* BN in F-43m, vacancy of B, in its lowest form at each charge: r2SCAN (remark: not checked against measurements) relaxation volume (charge state -1, electron reservoir at the VBM) 1.7 Å^3, relaxation volume (charge state -1, electron reservoir at the CBM) 1.1 Å^3, minimum dE_f/dε over defect orientations for biaxial tensile strain in the (001) plane, q = -1, E_F at the VBM -95 meV/%, maximum dE_f/dε over defect orientations for biaxial tensile strain in the (001) plane, q = -1, E_F at the VBM -48 meV/%, minimum ∂E_form/∂ε over orientations, uniaxial tension along [110] with lateral relaxation, charge state -1, Fermi level at E_v -89 meV/%, maximum strain derivative of the defect formation energy over orientations, uniaxial tension along [110], charge state -1, Fermi level at the VBM -7 meV/%
* isolated system of one neutral cobalt atom and one neutral lead atom, spin treatment: unrestricted, state: lowest found: scalar-relativistic PBE0 (remark: unlike r2SCAN's) net number of unpaired electrons at 1.6 Å 3